Calculated properties

Within r2SCAN, Y₃Hf₃Rh₉Si₂ in P-62m is found to have a formation energy from the elements of -1.03 eV per atom.
Within r2SCAN, CeSbOSe₂ in P2₁/m is found to have a formation energy from the elements of -1.84 eV per atom.
BaNi₄Sb₂ in R-3m was studied in r2SCAN, where its formation energy from the elements equals -0.38 eV per atom.
Mg₆Ni₂Ag in Immm was studied in r2SCAN, where its formation energy from the elements equals -0.11 eV per atom.
Ca₄Pd₂Au₃ in P-3m1 was studied in r2SCAN, where its formation energy from the elements equals -0.69 eV per atom.
Pb₃Bi₂F₁₂ in P1 was studied in r2SCAN, where its formation energy from the elements equals -2.55 eV per atom.
Within r2SCAN, KNaAl₂Si₂ in P4mm is found to have a formation energy from the elements of -0.14 eV per atom.
BaGa₂O(BO₃)₂ in R32 was studied in r2SCAN, where its formation energy from the elements equals -2.52 eV per atom.
Within r²SCAN+U+rVV10, RbTiSnCl₆ in C2 is found to have a formation energy from the elements of -1.71 eV per atom.
Within r²SCAN+U, CeNp₃O₈ in Cmmm is found to have a formation energy from the elements of -3.69 eV per atom.
Within r²SCAN+U, CuZnP₂O₇ in P2₁/c is found to have a formation energy from the elements of -2.10 eV per atom.
Within r²SCAN+U+rVV10, Fr₂KCrCl₆ in Fm-3m is found to have a formation energy from the elements of -1.98 eV per atom.